Computed values

In the lab, KNiF3 (Pm-3m) shows an ordered moment of 2.2 μB (perovskite, for Ni). When perovskite KNiF3 is calculated with DFT-PBEsol, the largest local magnetic moment (spin contribution) is 1.478 Bohr magnetons.

We ran TM on Ag4Cd8Tl4S15Cl (Cm) (remark: doubtful) and found that its largest local magnetic moment (spin contribution) is 0.022 Bohr magnetons.

When VWO5 (P4/n) is calculated with DFT-HSE06, the largest local magnetic moment (spin contribution) is 1.011 Bohr magnetons.

When the (010) face of SrVO3 (P2_1/m) (film 7.9 angstroms in thickness) is calculated with DFT-PBEsol, the largest local magnetic moment (spin contribution) is 0.793 Bohr magnetons.

We ran optPBE-vdW on the (110) face of TiMnCoGe (F-43m) (film 4.1 angstroms in thickness) (remark: doubtful) and found that its largest local magnetic moment (spin contribution) is 2.075 Bohr magnetons.

We ran DFT-PBEsol on the (100) surface of β-RbCrCl3 (C2/m) (6.0 Å film) (remark: not the ground state) and found that its largest local magnetic moment (spin contribution) is 3.490 Bohr magnetons.

We ran DFT-r2SCAN on a two-dimensional structure of NbMo2Se6 and found that its largest local magnetic moment (spin contribution) is 0.380 Bohr magnetons.

When a neutral H interstitial in Tl3OAt (P63/mmc) (30-atom cell) is calculated with SOGGA11 (remark: doubtful: differences from other cells or methods may come from unequal k-meshes, smearings or other settings), the largest local magnetic moment (spin contribution) is 0.185 Bohr magnetons.